1. Th-Ni-Al compound ThNi4Al (space group Cmmm, no. 65), (201) facet, without spin polarization: DFT-r2SCAN work function 3.84 eV
2. ZnCr5S6 (zinc chromium sulfide) (space group P-31m, no. 162), (11-22) facet: DFT-r2SCAN work function 4.25 eV
3. Tc4N (technetium nitride) (space group C2/m, no. 12), (100) facet: DFT-r2SCAN work function 4.62 eV
4. Hf2Ta4N3 (hafnium tantalum nitride) (space group P4_2/mnm, no. 136), (101) facet: DFT-r2SCAN work function 3.45 eV
5. TaW2B6 (tantalum tungsten boride) (space group R-3m, no. 166), (01-15) facet: DFT-r2SCAN work function 4.43 eV
6. Pt3InSn (space group R-3m), (01-18) surface: DFT-r2SCAN work function 4.60 eV
7. Ti3P (titanium phosphide) (space group Pnma, no. 62), (011) facet: DFT-PBEsol work function 3.50 eV
8. Zr-Ru compound Zr3Ru (space group P4/mmm, no. 123), (103) facet: DFT-r2SCAN work function 3.80 eV
9. (211)-oriented CsCl-type YRh surface: DFT-r2SCAN work function 3.20 eV
10. Er-Ta-Ir compound Er2Ta3Ir15 (space group P4/mmm, no. 123), (113) facet: DFT-r2SCAN work function 4.48 eV
11. Ru4Be3Si (space group P4/mmm), (111) surface: DFT-r2SCAN work function 4.51 eV
12. (2-1-12)-oriented Zn2Cr7SbSe2S6 surface (space group P-31m, no. 162): DFT-r2SCAN work function 4.11 eV
13. Th-Ta-Ni compound ThTa3Ni2 (space group P6/mmm, no. 191), (21-30) facet, without spin polarization: DFT-r2SCAN work function 3.68 eV
14. Nb-W compound NbW9 (space group Cmmm, no. 65), (010) facet: DFT-r2SCAN work function 4.78 eV
15. Pd4P (palladium phosphide) (space group Cmmm, no. 65), (010) facet: DFT-r2SCAN work function 4.98 eV
16. (102)-oriented T2-Ta5SiB2 surface (space group I4/mcm, no. 140): DFT-r2SCAN work function 4.18 eV
17. MgHf3N (space group Pm-3m), (221) surface: DFT-r2SCAN work function 3.80 eV
18. Zr6Al2O (zirconium aluminum oxide) (space group Fm-3m, no. 225), (111) facet: DFT-r2SCAN work function 4.12 eV
19. Lu2Ti4Ga3N3 (lutetium titanium gallium nitride) (space group Cmcm, no. 63), (310) facet: DFT-PBEsol work function 3.90 eV
20. Ta-W compound TaW4 (space group C2/m, no. 12), (11-2) facet: DFT-r2SCAN work function 4.79 eV
21. PdInSn (space group Fmmm), (113) surface: DFT-r2SCAN work function 4.28 eV
22. Mn-Ga compound Mn2Ga5 (space group P4/mbm, no. 127), (210) facet: DFT-r2SCAN work function 4.40 eV
23. beta-MgPd3 (space group Pm-3m), (111) surface: DFT-r2SCAN work function 4.60 eV
24. HoNi4Al (space group Cmmm), (131) surface, no spin: DFT-r2SCAN work function 4.19 eV